[r²SCAN] substitutional C on the Si site with added H near the SiO2/4H-SiC{0001} interface, distance from interface 2 3.8 Å, within 4H-SiC, (000-1) C-face in contact with SiO2 (remark: one site in one model; the passivant doesn't stay bonded at the defect; not checked against measurements): passivation reaction energy (negative if exothermic) exchanging atoms with H2 molecules (Fermi level at mid-gap of 4H-SiC) = 0.31 eV
[r²SCAN] C on O's site with added H near the interface of amorphous HfO2 on amorphous InGaZnO4, 1.0 Å into the amorphous InGaZnO4 from interface 2 (remark: one site in one model; includes a wider rearrangement of the stack; the passivant doesn't stay bonded at the defect; an unsure charge correction; not checked against measurements): passivation reaction energy (negative if exothermic) exchanging atoms with H2 molecules (Fermi level at mid-gap of amorphous InGaZnO4) = -1.04 eV
[r²SCAN] near-interface V_Ga-H defect at SiO2 on the polar faces of GaN, 3.3 Å deep in GaN, interface 1, Ga-face (0001) GaN/SiO2 (remark: one site in one model; not checked against measurements): passivation reaction energy (negative if exothermic) exchanging atoms with H2 molecules (Fermi level at mid-gap of GaN) = -2.46 eV